Relaxed structures from a DFT study of these cases:
- N on O's site with added H near the interface of amorphous SiO2 on amorphous InGaZnO4
- N on O's site near the interface of amorphous SiO2 on amorphous InGaZnO4

They can include metastable forms and reference structures, such as a clean host or a free molecule. Learned potentials proposed many of the starting structures, and made any amorphous part.

A periodic cell (Ga20HIn20NO149Si35Zn20, charge +4), relaxed in r2SCAN:
246
Lattice="11 0 0 0 11 0 0 0 26.3236" pbc="T T T"
O 6.811 4.591 0.016
O 7.427 9.966 0.069
Si 9.095 10.06 0.138
O 6.646 1.935 0.46
O 4.573 3.779 0.538
Zn 8.806 2.171 0.58
Zn 0.335 5.731 0.564
O 1.386 7.53 0.562
Ga 6.16 0.198 0.688
O 2.127 2.64 0.679
O 9.487 0.461 0.763
In 5.257 5.833 0.807
O 2.093 10.543 0.835
O 9.403 6.034 0.929
O 9.658 8.915 1.192
O 6.339 7.629 1.315
Ga 0.409 8.587 1.793
Zn 3 3.954 1.96
In 8.349 7.33 2.033
In 2.028 1.138 2.12
O 9.059 3.312 2.148
O 1.033 4.754 2.186
Zn 5.176 8.861 2.495
O 5.968 10.721 2.463
O 3.277 8.321 2.641
O 4.392 5.374 2.675
Ga 10.723 3.569 2.833
O 0.374 1.877 3.119
O 10.791 7.316 3.087
O 6 2.789 3.224
O 0.708 9.851 3.187
Zn 7.866 2.511 3.357
O 3.27 0.103 3.482
O 3.072 2.673 3.479
O 8.12 8.553 3.713
Zn 7.459 10.337 3.701
Ga 5.667 4.515 3.759
O 7.153 5.67 3.841
Zn 3.839 6.883 3.813
Ga 2.478 9.513 3.762
Zn 0.838 5.872 3.899
In 4.958 1.155 3.993
O 8.614 0.897 4.164
In 10.693 0.408 4.371
O 5.266 8.128 4.431
O 10.472 4.402 4.545
In 9.98 8.271 4.77
O 2.441 6.206 4.925
Zn 6.943 7.413 5.06
Ga 2.489 2.253 5.19
O 6.245 10.88 5.218
In 8.536 4.922 5.311
O 4.886 4.647 5.432
O 7.37 3.2 5.592
O 2.496 9.18 5.566
O 1.273 0.952 5.703
O 9.988 10.065 5.797
O 4.139 1.737 5.911
O 8.687 6.937 5.86
Zn 5.075 9.329 5.987
O 0.242 7.2 6.082
In 7.749 1.099 6.151
O 1.911 3.682 6.279
Ga 3.238 5.043 6.274
Ga 1.979 7.645 6.444
Zn 10.997 3.745 6.457
Ga 5.756 3.614 6.773
N 9.76 2.119 6.953
O 6.331 8.021 7.013
H 10.446 1.368 7.119
In 2.049 10.65 7.216
O 9.567 4.883 7.293
O 3.141 6.545 7.375
O 6.218 1.883 7.538
Ga 10.041 6.779 7.455
O 4.235 10.162 7.506
Ga 4.588 0.967 7.659
O 6.731 4.961 7.701
O 4.102 4.041 7.784
Zn 10 10.076 7.755
O 7.919 10.809 7.903
Ga 7.529 8.909 8.076
O 9.233 2.377 8.226
Zn 5.591 6.509 8.21
O 9.28 8.319 8.232
O 1.649 8.779 8.159
O 2.881 1.343 8.413
Ga 8.16 4.089 8.544
O 0.348 0.166 8.556
Ga 2.683 3.181 8.572
O 0.415 6.344 8.721
O 0.848 3.401 8.931
Ga 7.029 1.037 9.266
In 2.366 7.09 9.35
Zn 10.808 1.779 9.512
O 4.537 7.518 9.47
O 5.218 0.574 9.607
Ga 10.915 4.878 9.63
O 7.151 2.933 9.75
O 6.943 8.929 9.809
O 9.064 4.938 9.923
In 4.872 9.498 9.864
Zn 1 9.645 9.965
O 3.525 3.124 10.344
Zn 5.429 3.709 10.462
O 6.198 5.598 10.643
O 3.222 5.785 10.712
O 2.964 10.078 10.73
O 7.865 0.476 10.814
In 3.241 1.108 10.831
O 10.444 10.247 10.943
O 1.41 8.05 11.109
In 8.509 9.438 11.116
O 9.972 2.286 11.258
O 0.56 4.971 11.345
Ga 7.971 5.711 11.273
Ga 4.765 6.598 11.331
Zn 2.425 4.27 11.514
O 8.878 7.245 11.72
O 1.393 1.564 11.839
In 7.92 2.361 11.783
O 4.842 8.404 12.013
Ga 10.766 0.719 12.059
O 5.801 2.451 12.105
In 0.322 6.857 12.442
Zn 10.55 3.817 12.525
O 7.845 4.381 12.557
In 2.763 8.929 12.723
O 3.667 1.115 12.939
O 4.644 5.585 13.079
O 7.675 9.386 13.06
Si 5.189 1.506 13.352
O 2.302 6.852 13.411
O 5.984 0.091 13.461
O 2.465 4.152 13.454
Ga 5.801 9.091 13.528
O 9.917 10.93 13.506
O 10.284 5.46 13.622
Zn 8.568 7.75 13.671
O 10.465 8.295 13.738
O 1.366 10.144 13.719
In 2.028 2.068 13.938
O 10.886 2.546 13.937
In 6.159 4.192 13.888
Si 3.195 5.572 13.916
O 8.277 1.991 13.957
Zn 7.886 0.081 14.068
Si 10.876 9.785 14.226
O 6.607 7.573 14.386
O 4.123 9.211 14.463
O 5.241 2.502 14.593
Si 9.552 2.463 14.891
Si 9.826 5.392 15.176
O 8.679 6.566 15.388
O 9.188 3.938 15.451
O 3.475 5.623 15.494
O 6.443 5.17 15.601
Si 7.021 6.634 15.666
O 10.406 9.916 15.784
O 2.12 1.992 15.923
Si 4.095 9.696 16.044
O 9.861 1.481 16.121
O 0.088 5.664 16.107
O 5.421 10.624 16.157
O 7.92 10.836 16.325
O 2.769 10.508 16.453
Si 9.547 10.984 16.649
O 4.387 3.709 17.037
Si 3.599 5.101 17.033
Si 2.458 0.978 17.12
O 6.687 7.353 17.056
O 4.299 8.47 17.051
Si 6.519 0.206 17.18
O 6.295 1.791 17.384
O 2.096 4.951 17.634
Si 0.593 5.553 17.637
Si 5.284 7.488 17.881
O 3.768 1.397 17.99
Si 4.942 2.52 17.958
O 4.466 6.107 17.964
O 1.21 0.911 18.146
O 0.589 7.068 18.208
O 9.841 10.823 18.206
O 10.556 4.638 18.485
O 6.497 10.483 18.616
Si 10.874 0.777 19.044
O 10.06 2.16 19.244
O 5.743 8.081 19.319
O 5.301 3.099 19.43
O 2.593 8.207 19.542
Si 1.152 7.471 19.66
Si 10.289 3.67 19.757
Si 5.882 9.624 19.845
O 4.365 10.021 20.272
O 3.057 4.028 20.417
O 0.153 8.479 20.439
O 0.23 0.121 20.464
O 1.347 6.108 20.495
O 0.586 3.61 20.701
Si 4.635 3.881 20.669
O 9.054 4.213 20.695
Si 3.314 8.918 20.816
O 5.18 5.4 20.869
Si 1.731 4.658 21.063
O 6.765 9.841 21.174
Si 0.578 9.79 21.307
O 4.009 7.743 21.708
O 2.16 9.68 21.659
O 4.881 3.069 22.046
Si 4.947 6.477 22.05
Si 8.751 4.04 22.274
O 6.433 7.005 22.388
O 7.468 3.109 22.513
O 1.859 4.843 22.66
O 10.787 9.831 22.703
Si 6.723 10.42 22.703
O 6.038 0.879 22.811
Si 6.051 2.473 22.973
O 10.083 3.477 22.995
O 8.849 8.074 22.984
O 8.45 5.453 23.134
O 8.285 10.646 23.112
Si 7.746 6.95 23.276
O 4.296 5.7 23.356
Si 9.406 9.54 23.441
O 5.995 9.397 23.705
Si 2.843 5.159 23.876
O 5.751 2.892 24.522
Si 10.502 3.439 24.554
O 2.913 3.773 24.735
O 0.682 2.376 24.811
O 2.222 6.384 24.777
O 7.373 6.978 24.884
O 9.689 9.594 25.038
O 2.936 0.995 25.101
O 2.672 9.145 25.095
O 10.806 4.933 25.172
O 9.071 3.137 25.313
Si 2.206 2.449 25.381
In 8.608 5.268 25.529
In 5.973 8.536 25.532
Si 2.597 7.642 25.724
Si 3.066 10.546 25.867
Si 5.894 3.236 26.084
O 4.177 7.344 26.148
O 4.688 10.343 26.258

A periodic cell (Ga20HIn20NO149Si35Zn20, charge +4), relaxed in r2SCAN:
246
Lattice="11 0 0 0 11 0 0 0 26.3236" pbc="T T T"
O 6.842 4.555 0.029
Si 9.235 10.086 0.124
O 4.608 10.278 0.11
O 7.547 9.985 0.191
O 6.682 1.91 0.421
Zn 8.852 2.124 0.401
O 1.449 7.466 0.435
O 4.594 3.743 0.546
Zn 0.38 5.776 0.502
Ga 6.175 0.172 0.642
O 9.713 0.512 0.626
O 2.046 2.525 0.664
In 5.311 5.816 0.835
O 1.937 10.37 0.754
O 9.48 6.025 0.984
O 6.495 7.525 1.135
O 9.894 8.99 1.165
Ga 0.763 8.719 1.724
Zn 2.963 3.888 1.857
In 8.475 7.534 1.853
O 9.12 3.252 1.99
In 1.793 0.998 2.068
O 1.034 4.781 2.177
O 5.912 10.876 2.439
Zn 4.544 9.409 2.533
O 4.257 5.42 2.634
O 2.716 8.395 2.661
Ga 10.679 3.655 2.802
Zn 7.809 2.523 3.08
O 10.958 7.572 3.121
O 0.636 10.243 3.103
O 3.09 2.551 3.329
O 5.995 2.889 3.279
O 3.321 10.946 3.328
O 0.469 2.071 3.378
O 8.085 8.61 3.608
Ga 5.525 4.593 3.741
Zn 3.652 6.988 3.681
Zn 7.355 10.365 3.655
O 6.961 5.754 3.827
Zn 0.79 5.982 3.817
In 4.863 1.263 3.931
Ga 2.19 9.63 3.935
O 8.475 0.992 4.094
O 5.019 8.323 4.243
In 10.505 0.517 4.42
O 10.278 4.54 4.474
Zn 6.77 7.55 4.824
In 9.881 8.291 4.77
Ga 2.284 2.151 4.94
O 2.369 6.197 4.918
O 6.128 10.954 5.152
In 8.332 5.058 5.264
O 4.79 4.636 5.428
O 2.234 9.189 5.649
O 1.169 0.909 5.707
O 3.905 1.743 5.806
O 7.33 3.318 5.805
O 8.535 7.027 5.83
O 9.803 10.102 5.77
Zn 4.955 9.438 5.896
O 1.642 3.687 6.044
In 7.578 1.143 6.112
O 0.131 7.162 6.094
Ga 3.159 5.081 6.218
Zn 10.623 3.764 6.292
Ga 1.837 7.643 6.553
Ga 5.67 3.694 6.821
N 9.499 2.165 6.936
H 1.709 3.2 6.885
O 6.184 8.156 6.893
In 1.924 10.65 7.28
O 9.324 4.929 7.37
O 3.152 6.575 7.361
O 4.058 10.249 7.381
O 6.014 1.933 7.519
Ga 9.921 6.823 7.472
Ga 4.406 1.03 7.559
O 3.852 4.001 7.663
Zn 9.832 10.192 7.736
O 6.426 5.136 7.788
O 7.757 10.848 7.884
Zn 5.242 6.737 7.968
Ga 7.405 8.931 8.029
O 9.429 2.11 8.162
O 9.166 8.373 8.188
O 1.597 8.724 8.206
O 2.795 1.432 8.473
O 0.282 0.094 8.558
Ga 7.891 4.442 8.657
O 0.336 6.346 8.701
O 0.875 3.479 8.841
Ga 2.74 3.262 8.877
Ga 6.917 1.052 9.251
In 2.3 7.103 9.423
O 4.455 7.568 9.514
O 5.126 0.543 9.602
Zn 0.15 1.747 9.596
Ga 10.853 4.878 9.623
O 7.15 2.978 9.66
O 6.912 8.891 9.799
O 9.008 5.013 10
Zn 0.896 9.618 10.014
In 4.907 9.486 10.055
O 3.59 3.119 10.512
Zn 5.476 3.74 10.605
O 6.22 5.588 10.74
O 3.236 5.725 10.662
O 7.735 0.494 10.805
In 3.245 1.034 10.803
O 2.993 9.997 10.834
O 10.318 10.191 10.957
O 1.365 8.022 11.143
O 1.237 1.361 11.212
In 8.412 9.453 11.153
O 9.924 2.301 11.315
O 0.561 4.942 11.32
Ga 4.754 6.586 11.311
Ga 7.964 5.729 11.431
Zn 2.429 4.319 11.623
In 7.908 2.331 11.816
O 8.868 7.264 11.805
Ga 10.719 0.677 12.034
O 5.783 2.446 12.145
O 4.866 8.354 12.07
In 0.261 6.853 12.444
Zn 10.577 3.761 12.528
O 7.79 4.341 12.629
In 2.751 8.905 12.767
O 3.486 1.26 12.935
O 4.612 5.577 13.093
O 7.615 9.428 13.117
Si 5.062 1.524 13.35
O 2.289 6.867 13.446
O 5.847 0.123 13.478
O 9.93 10.915 13.524
O 2.418 4.215 13.553
O 10.302 5.4 13.605
Ga 5.801 9.036 13.604
Zn 8.577 7.808 13.745
O 1.38 10.143 13.716
O 10.484 8.276 13.779
O 0.037 2.444 13.917
In 6.107 4.187 13.946
O 8.349 1.963 13.985
Si 3.201 5.626 13.979
Zn 7.801 0.104 14.128
Si 10.896 9.777 14.231
In 2.193 2.251 14.294
O 6.634 7.511 14.429
O 4.135 9.164 14.522
O 5.016 2.548 14.582
Si 9.673 2.386 14.882
Si 9.883 5.352 15.176
O 8.72 6.493 15.419
O 9.341 3.863 15.455
O 3.539 5.638 15.544
O 6.489 5.102 15.665
Si 7.067 6.571 15.702
O 10.449 9.868 15.798
O 9.961 1.422 16.127
O 0.167 5.673 16.071
Si 4.145 9.668 16.097
O 2.047 2.035 16.227
O 5.497 10.564 16.189
O 7.972 10.826 16.355
O 2.848 10.533 16.487
Si 9.606 10.938 16.666
O 4.396 3.675 17.074
Si 3.651 5.093 17.084
O 6.741 7.31 17.086
O 4.345 8.446 17.112
Si 6.573 0.178 17.219
Si 2.516 0.928 17.292
O 6.336 1.77 17.366
Si 0.627 5.544 17.617
O 2.14 4.972 17.654
Si 5.35 7.462 17.922
Si 5.005 2.501 17.989
O 4.537 6.076 18.014
O 3.861 1.355 18.1
O 0.585 7.038 18.236
O 9.896 10.748 18.219
O 1.327 0.721 18.353
O 10.592 4.584 18.41
O 6.548 10.484 18.67
Si 10.902 0.688 19.104
O 10.114 2.097 19.178
O 5.419 3.11 19.431
O 5.821 8.058 19.352
O 2.612 8.148 19.556
Si 10.345 3.607 19.678
Si 1.166 7.425 19.686
Si 5.921 9.602 19.885
O 3.142 4.04 20.348
O 4.386 9.974 20.262
O 1.358 6.06 20.523
O 0.181 8.437 20.475
O 0.131 0.075 20.566
O 0.662 3.541 20.598
O 9.102 4.14 20.601
Si 4.712 3.884 20.653
Si 3.337 8.877 20.817
O 5.272 5.394 20.872
Si 1.786 4.592 21.012
O 6.757 9.805 21.242
Si 0.601 9.747 21.347
O 2.194 9.67 21.644
O 4.022 7.702 21.725
O 4.912 3.051 22.026
Si 4.986 6.449 22.061
Si 8.794 4.014 22.181
O 7.507 3.093 22.461
O 6.433 7.032 22.452
O 1.926 4.68 22.617
O 6.082 0.877 22.829
O 10.872 9.762 22.775
Si 6.77 10.419 22.756
O 10.14 3.47 22.901
O 8.873 8.075 22.884
Si 6.095 2.472 22.95
O 8.512 5.444 22.967
O 8.351 10.65 23.089
Si 7.828 6.907 23.205
O 4.345 5.601 23.327
Si 9.438 9.508 23.416
Si 2.896 5.041 23.832
O 6.066 9.47 23.851
O 5.782 2.906 24.498
Si 10.512 3.443 24.468
O 2.928 3.679 24.747
O 2.276 6.297 24.679
O 0.661 2.343 24.752
O 7.539 6.916 24.829
O 2.739 9.065 25.014
O 9.666 9.505 25.016
O 2.895 0.899 25.122
O 10.822 4.91 25.142
O 9.05 3.155 25.179
Si 2.169 2.367 25.356
In 8.654 5.252 25.586
Si 2.665 7.546 25.623
In 6.126 8.436 25.558
Si 3.031 10.438 25.849
Si 5.914 3.224 26.064
O 4.221 7.279 26.115

A periodic cell (Ga20HIn20NO149Si35Zn20, charge +4), relaxed in r2SCAN:
246
Lattice="11 0 0 0 11 0 0 0 26.3236" pbc="T T T"
O 6.87 4.554 0.026
Si 9.248 10.076 0.129
O 4.628 10.285 0.124
O 7.561 9.985 0.185
Zn 8.933 2.114 0.376
O 1.471 7.471 0.42
O 6.727 1.92 0.464
Zn 0.399 5.782 0.524
O 4.63 3.731 0.561
Ga 6.204 0.178 0.667
O 9.732 0.488 0.668
O 2.06 2.521 0.671
O 1.94 10.373 0.739
In 5.337 5.812 0.832
O 9.492 6.015 1.006
O 6.503 7.53 1.14
O 9.906 8.97 1.156
Ga 0.79 8.751 1.682
Zn 3.004 3.884 1.857
In 8.477 7.529 1.863
O 9.197 3.184 2.002
In 1.837 1.01 2.089
O 1.085 4.777 2.181
Zn 4.573 9.437 2.496
O 5.936 10.891 2.456
O 4.306 5.425 2.64
O 2.778 8.407 2.629
Ga 10.715 3.678 2.844
Zn 7.779 2.491 2.969
O 0.062 7.608 3.105
O 0.676 10.306 3.065
O 3.106 2.563 3.327
O 3.338 10.929 3.278
O 6.013 2.869 3.386
O 0.532 2.094 3.496
O 8.113 8.591 3.627
Zn 3.775 7.032 3.652
Zn 7.315 10.328 3.719
Ga 5.549 4.593 3.776
Zn 0.928 6.017 3.786
O 6.987 5.748 3.871
Ga 2.214 9.611 3.902
In 4.792 1.268 3.987
O 8.413 1 4.082
In 10.408 0.478 4.317
O 5.086 8.381 4.252
O 10.286 4.655 4.41
In 9.934 8.199 4.764
O 2.458 6.421 4.916
Zn 6.812 7.543 4.876
Ga 2.165 2.385 4.952
O 6.106 0.008 5.185
In 8.375 5.031 5.288
O 4.78 4.612 5.439
O 2.033 9.329 5.646
O 9.901 10.017 5.677
O 3.606 1.511 5.778
O 1.756 3.926 5.861
O 8.569 7.005 5.88
Zn 5.009 9.461 5.923
O 0.804 1.202 5.962
O 7.364 3.37 5.982
In 7.551 1.264 6.111
O 0.175 7.063 6.112
Ga 3.142 5.115 6.202
Zn 10.907 4.132 6.267
Ga 1.877 7.674 6.496
N 10.826 2.09 6.683
O 9.65 1.435 6.884
Ga 5.635 3.754 6.892
O 6.229 8.173 6.897
O 5.88 1.949 7.444
O 9.411 4.89 7.354
O 3.178 6.609 7.359
O 4.042 10.186 7.407
In 1.906 10.618 7.379
Ga 4.336 0.99 7.527
Ga 9.949 6.877 7.506
H 0.285 2.122 7.596
Zn 9.81 10.398 7.621
O 3.848 4.031 7.694
O 6.443 5.18 7.821
O 7.695 10.907 7.846
Zn 5.253 6.769 7.981
Ga 7.45 8.966 8.027
O 9.229 8.48 8.163
O 1.572 8.689 8.197
O 2.742 1.375 8.475
Ga 7.932 4.373 8.554
O 0.29 0.079 8.689
O 0.324 6.325 8.741
Ga 2.645 3.218 8.752
O 0.787 3.387 8.972
Ga 6.87 1.026 9.24
In 2.299 7.094 9.412
O 4.455 7.563 9.534
O 5.094 0.533 9.586
O 7.163 2.927 9.565
Ga 10.82 4.86 9.654
Zn 0.137 1.661 9.837
O 6.925 8.905 9.786
O 8.971 4.968 9.96
In 4.904 9.479 10.069
Zn 0.817 9.58 10.051
O 3.533 3.111 10.42
Zn 5.435 3.716 10.529
O 3.195 5.742 10.7
O 7.72 0.476 10.778
In 3.24 1.049 10.825
O 6.181 5.548 10.755
O 2.989 10.011 10.853
O 1.347 8.019 11.149
O 10.333 10.225 11.097
In 8.422 9.461 11.152
Ga 4.732 6.569 11.326
O 1.273 1.41 11.449
O 9.91 2.252 11.368
O 0.522 4.931 11.35
Ga 7.941 5.7 11.384
Zn 2.396 4.275 11.576
In 7.883 2.298 11.804
O 8.862 7.226 11.784
O 5.76 2.409 12.069
O 4.856 8.344 12.072
Ga 10.752 0.672 12.237
In 0.263 6.83 12.462
Zn 10.529 3.755 12.553
O 7.805 4.313 12.601
In 2.733 8.909 12.767
O 3.525 1.231 12.959
O 4.604 5.573 13.103
O 7.608 9.393 13.099
Si 5.1 1.518 13.336
O 5.874 0.11 13.473
O 2.408 4.19 13.52
O 2.276 6.857 13.454
O 10.291 5.381 13.632
Ga 5.795 9.024 13.595
Zn 8.555 7.765 13.719
O 1.327 10.13 13.729
O 9.874 10.863 13.652
O 10.465 8.227 13.823
O 10.991 2.378 13.909
In 6.126 4.212 13.926
O 8.325 1.947 13.991
Si 3.182 5.6 13.969
Zn 7.799 0.066 14.151
In 2.157 2.211 14.225
Si 10.87 9.718 14.304
O 6.628 7.504 14.441
O 4.124 9.165 14.513
O 5.11 2.547 14.557
Si 9.637 2.354 14.903
Si 9.874 5.335 15.2
O 8.71 6.474 15.44
O 9.343 3.838 15.475
O 3.507 5.602 15.537
O 6.476 5.099 15.668
Si 7.059 6.565 15.715
O 10.469 9.813 15.882
O 9.942 1.389 16.146
O 0.16 5.661 16.089
Si 4.134 9.661 16.091
O 2.076 2.03 16.17
O 5.489 10.553 16.188
O 7.967 10.788 16.37
O 2.835 10.521 16.48
Si 9.599 10.907 16.699
O 4.404 3.66 17.073
Si 3.642 5.069 17.077
O 6.73 7.304 17.099
O 4.332 8.436 17.105
Si 6.567 0.157 17.223
Si 2.507 0.933 17.258
O 6.333 1.748 17.377
Si 0.631 5.53 17.629
O 2.136 4.939 17.665
Si 5.331 7.452 17.921
Si 5 2.483 17.989
O 4.519 6.065 18.004
O 3.844 1.348 18.089
O 0.607 7.026 18.247
O 1.296 0.749 18.302
O 9.872 10.749 18.26
O 10.586 4.584 18.426
O 6.541 10.461 18.672
Si 10.903 0.697 19.106
O 10.105 2.099 19.205
O 5.412 3.086 19.437
O 5.796 8.043 19.357
O 2.629 8.14 19.57
Si 10.345 3.61 19.695
Si 1.181 7.419 19.697
Si 5.92 9.584 19.89
O 4.395 9.97 20.287
O 3.151 4.034 20.363
O 1.37 6.061 20.547
O 0.195 8.44 20.474
O 0.184 0.084 20.56
O 0.668 3.543 20.606
O 9.106 4.152 20.62
Si 4.722 3.873 20.659
Si 3.351 8.864 20.834
O 5.288 5.382 20.869
Si 1.795 4.588 21.024
O 6.772 9.783 21.24
Si 0.621 9.748 21.346
O 4.039 7.688 21.739
O 2.208 9.651 21.666
O 4.931 3.051 22.04
Si 5.006 6.435 22.061
Si 8.808 4.016 22.2
O 7.527 3.088 22.485
O 6.454 7.018 22.452
O 1.94 4.662 22.631
Si 6.777 10.408 22.749
O 6.092 0.868 22.813
O 10.878 9.774 22.767
O 10.165 3.481 22.905
O 8.89 8.073 22.895
Si 6.112 2.461 22.958
O 8.528 5.441 23
O 8.356 10.647 23.087
Si 7.842 6.909 23.218
O 4.37 5.584 23.328
Si 9.45 9.513 23.414
Si 2.918 5.035 23.835
O 6.072 9.462 23.846
O 5.809 2.867 24.518
Si 10.542 3.456 24.47
O 2.299 6.3 24.667
O 0.684 2.349 24.755
O 2.954 3.681 24.764
O 7.552 6.926 24.842
O 2.775 9.066 25.009
O 9.689 9.526 25.014
O 2.919 0.901 25.124
O 9.077 3.163 25.176
O 10.848 4.919 25.154
Si 2.191 2.366 25.363
In 8.681 5.263 25.587
Si 2.689 7.545 25.613
In 6.132 8.444 25.562
Si 3.051 10.439 25.849
Si 5.95 3.215 26.076
O 4.243 7.271 26.108

A periodic cell (Ga20HIn20NO149Si35Zn20, charge +4), relaxed in r2SCAN:
246
Lattice="11 0 0 0 11 0 0 0 26.3236" pbc="T T T"
O 6.895 4.556 0.089
Si 9.282 10.105 0.114
O 4.607 10.332 0.15
O 7.589 10.024 0.256
Zn 8.879 2.13 0.384
Zn 0.503 5.817 0.391
O 9.796 0.544 0.527
O 6.707 1.931 0.512
O 1.572 7.498 0.542
O 2.1 2.546 0.646
O 4.642 3.777 0.625
Ga 6.175 0.183 0.674
O 1.949 10.399 0.796
In 5.411 5.838 0.925
O 9.625 6.002 1.014
O 6.727 7.447 1.12
O 9.988 9.041 1.149
Ga 0.858 8.793 1.813
O 9.11 3.287 1.95
Zn 2.993 3.913 1.879
In 8.696 7.549 1.915
In 1.807 1.073 2.066
O 1.121 4.815 2.064
O 5.85 10.928 2.465
Zn 4.429 9.512 2.629
Ga 10.685 3.767 2.708
O 4.326 5.484 2.709
O 2.584 8.558 2.881
Zn 7.816 2.568 3.055
O 10.866 7.614 3.126
O 0.527 10.272 3.178
O 3.305 0.047 3.306
O 0.446 2.162 3.268
O 3.122 2.631 3.394
O 6.088 2.941 3.633
Zn 3.655 7.087 3.635
O 8.099 8.634 3.623
Zn 7.265 10.327 3.617
Zn 0.786 6.014 3.659
Ga 5.503 4.651 3.896
O 8.378 0.956 3.989
In 4.861 1.301 4.011
O 6.987 5.72 4.058
Ga 2.087 9.968 4.155
In 10.42 0.716 4.323
O 10.406 4.69 4.335
O 5.05 8.334 4.259
O 2.331 6.258 4.848
In 9.875 8.469 4.776
Zn 6.8 7.554 4.91
Ga 2.287 2.252 5.027
O 6.091 10.887 5.184
In 8.584 5.135 5.273
O 1.325 0.668 5.379
O 4.694 4.65 5.548
O 8.633 7.13 5.837
O 2.495 9.239 5.767
O 9.581 10.363 5.773
O 3.859 1.66 5.861
O 8.188 3.128 5.875
Zn 4.93 9.377 5.979
In 7.642 0.956 6.123
O 1.709 3.685 6.059
Ga 1.915 7.563 6.176
Ga 2.997 5.039 6.274
O 0.133 7.705 6.259
N 9.313 2.454 6.563
Zn 10.881 3.765 6.591
H 10.08 10.652 6.623
Ga 5.437 3.778 7.024
O 6.245 8.127 6.959
O 6.025 2.067 7.296
O 9.534 5.061 7.298
In 1.847 10.701 7.313
O 2.804 6.55 7.376
Ga 9.925 6.905 7.459
Ga 4.45 1.053 7.585
O 4.142 10.216 7.569
O 6.628 5.025 7.705
O 10.858 0.247 7.861
O 3.793 4.124 7.854
O 7.533 10.93 7.948
O 8.975 2.499 8.011
Ga 7.441 9.06 8.038
Zn 5.667 6.676 8.289
O 9.094 8.329 8.292
O 2.707 1.395 8.384
Ga 8.051 4.097 8.533
Ga 2.469 3.208 8.69
O 1.448 9.13 8.684
O 0.633 3.51 8.756
O 0.246 6.508 8.826
Zn 10.414 9.603 8.777
Zn 10.709 1.724 9.124
Ga 6.909 1.077 9.329
In 2.207 7.206 9.375
O 4.394 7.572 9.429
O 5.06 0.763 9.522
Ga 10.755 4.971 9.628
In 4.753 9.599 9.648
O 6.991 2.944 9.742
O 6.747 8.969 9.753
O 8.91 4.974 9.934
O 3.316 3.16 10.396
Zn 5.28 3.725 10.493
O 6.047 5.59 10.553
Zn 1.221 9.819 10.574
O 0.992 0.841 10.671
O 3.091 5.845 10.724
O 10.051 10.024 10.668
In 3.121 1.118 10.762
O 7.659 0.495 10.928
O 3.244 10.094 11.018
O 9.814 2.331 11.195
O 0.494 4.953 11.32
Ga 7.786 5.705 11.285
Ga 4.659 6.62 11.258
O 1.514 8.065 11.318
In 8.124 9.4 11.281
Zn 2.381 4.361 11.623
Ga 10.416 0.621 11.671
O 8.441 7.309 11.78
In 7.767 2.378 11.859
O 5.615 2.642 12.158
O 4.876 8.227 12.159
Zn 10.461 3.771 12.472
O 7.709 4.391 12.589
In 0.494 6.786 12.581
O 3.272 1.456 12.863
In 2.916 8.918 12.89
O 4.579 5.572 13.099
Si 4.857 1.693 13.317
O 7.496 9.431 13.348
O 9.964 10.887 13.261
O 5.681 0.349 13.476
O 2.314 4.328 13.571
O 10.27 5.428 13.602
O 10.426 8.268 13.588
O 2.343 6.936 13.659
Zn 8.586 7.69 13.734
Ga 5.833 8.666 13.688
O 1.414 10.054 13.705
O 0.03 2.5 13.857
O 8.338 1.916 13.964
In 6.038 4.257 13.96
Si 3.225 5.633 14.045
Si 10.873 9.772 14.049
Zn 7.456 0.184 14.251
In 2.162 2.412 14.409
O 6.704 7.198 14.428
O 4.719 2.721 14.554
O 4.274 9.094 14.623
Si 9.683 2.358 14.82
Si 9.937 5.297 15.191
O 9.355 3.821 15.433
O 8.817 6.445 15.545
O 3.649 5.569 15.589
O 10.357 9.84 15.601
O 6.634 4.91 15.755
Si 7.172 6.396 15.79
O 10.036 1.384 16.039
O 0.266 5.559 16.047
Si 4.248 9.684 16.166
O 5.57 10.616 16.237
O 2.042 2.027 16.319
O 7.997 10.873 16.384
O 2.925 10.533 16.478
Si 9.648 10.911 16.57
Si 3.713 5.074 17.15
O 6.786 7.229 17.101
O 4.457 3.663 17.179
O 4.457 8.489 17.209
Si 6.639 0.201 17.297
Si 2.579 0.901 17.327
O 6.407 1.789 17.461
Si 0.672 5.49 17.617
O 2.197 4.959 17.694
Si 5.429 7.443 17.975
O 3.929 1.319 18.129
Si 5.057 2.483 18.08
O 4.575 6.085 18.067
O 10.018 10.677 18.102
O 0.579 6.991 18.219
O 1.437 0.621 18.421
O 10.641 4.523 18.401
O 6.612 10.47 18.725
Si 10.962 0.609 19.061
O 10.202 2.031 19.106
O 5.933 8.029 19.398
O 5.435 3.058 19.542
O 2.6 8.111 19.532
Si 10.389 3.53 19.658
Si 1.155 7.384 19.673
Si 5.955 9.58 19.922
O 4.397 9.925 20.211
O 3.156 4.032 20.428
O 0.083 0.007 20.541
O 9.101 4.006 20.541
O 1.348 6.023 20.512
O 0.176 8.386 20.478
O 0.679 3.506 20.623
Si 4.723 3.865 20.739
Si 3.333 8.85 20.781
O 5.307 5.371 20.915
Si 1.781 4.578 21.056
Si 0.595 9.706 21.338
O 6.731 9.811 21.303
O 2.196 9.656 21.603
O 4.02 7.685 21.697
O 4.903 3.053 22.125
Si 8.797 3.982 22.128
Si 4.998 6.456 22.074
O 7.507 3.086 22.482
O 6.425 7.067 22.482
O 1.909 4.736 22.665
O 8.534 5.462 22.778
O 8.872 8.089 22.831
O 10.897 9.737 22.783
Si 6.796 10.428 22.811
O 6.091 0.877 22.904
O 10.138 3.46 22.874
Si 6.111 2.473 23.017
Si 7.864 6.885 23.144
O 8.389 10.671 23.077
O 4.348 5.627 23.345
Si 9.447 9.499 23.401
Si 2.918 5.053 23.869
O 6.14 9.481 23.936
Si 10.527 3.475 24.434
O 5.827 2.906 24.571
O 0.685 2.389 24.737
O 2.983 3.666 24.739
O 2.352 6.277 24.809
O 7.629 6.853 24.779
O 9.62 9.453 25.007
O 2.879 0.889 25.109
O 10.841 4.959 25.069
O 2.788 9.063 25.066
O 9.079 3.195 25.179
Si 2.19 2.372 25.342
In 6.297 8.398 25.601
In 8.706 5.264 25.66
Si 2.766 7.561 25.712
Si 3.048 10.456 25.881
Si 5.951 3.241 26.132
O 4.328 7.317 26.207
